Computed values

When rhombohedral FeCe3Tl3Se8 (R-3m, no. 166) is calculated with r²SCAN+rVV10, the Tl 6s contribution to N(E$_F$) in states per eV per Tl atom is 0.003, the Tl 6p contribution to N(E$_F$) in states per eV per Tl atom is 0.005, the Ce 5d contribution to N(E$_F$) in states per eV per Ce atom is 0.009, the Ce 4f contribution to N(E$_F$) in states per eV per Ce atom is 4.63, the Fe 3d contribution to N(E$_F$) in states per eV per Fe atom is 0.005 and the Se 4p contribution to N(E$_F$) in states per eV per Se atom is 0.006.
We ran r2SCAN on NiCoFe$_{14}$ (Cmmm) and found that its Fe 3d contribution to N(E$_F$) in states per eV per Fe atom is 0.49, its Co 3d contribution to N(E$_F$) in states per eV per Co atom is 0.15 and its Ni 3d contribution to N(E$_F$) in states per eV per Ni atom is 0.15.
When Ag$_4$Mg$_3$Ca$_2$ (Cmce) is calculated with r2SCAN, the Ca 3d contribution to N(E$_F$) in states per eV per Ca atom is 0.60 and the Ag 4d contribution to N(E$_F$) in states per eV per Ag atom is 0.033.
We ran r2SCAN on Co2Zn (I4/mmm) and found that its Co 3d contribution to N(E$_F$) in states per eV per Co atom is 0.60 and its Zn 3d contribution to N(E$_F$) in states per eV per Zn atom is 0.012.
We ran r2SCAN on Zn$_6$NbTi (P4/mmm) and found that its Ti 3d contribution to N(E$_F$) in states per eV per Ti atom is 1.30, its Nb 4d contribution to N(E$_F$) in states per eV per Nb atom is 1.04 and its Zn 3d contribution to N(E$_F$) in states per eV per Zn atom is 0.012.
When BeZr (Cmcm) is calculated with r2SCAN, the Zr 4d contribution to N(E$_F$) in states per eV per Zr atom is 0.95.
When Al$_9$Ru$_2$Ba (P6/mmm) is calculated with r2SCAN, the Ba 5d contribution to N(E$_F$) in states per eV per Ba atom is 0.22, the Ru 4d contribution to N(E$_F$) in states per eV per Ru atom is 0.51 and the Al 3p contribution to N(E$_F$) in states per eV per Al atom is 0.33.
We ran r2SCAN on AuCu$_4$Ca$_2$Ge$_3$ (P-4m2) and found that its Ca 3d contribution to N(E$_F$) in states per eV per Ca atom is 0.30, its Cu 3d contribution to N(E$_F$) in states per eV per Cu atom is 0.13, its Au 5d contribution to N(E$_F$) in states per eV per Au atom is 0.11, its Ge 4s contribution to N(E$_F$) in states per eV per Ge atom is 0.038 and its Ge 4p contribution to N(E$_F$) in states per eV per Ge atom is 0.57.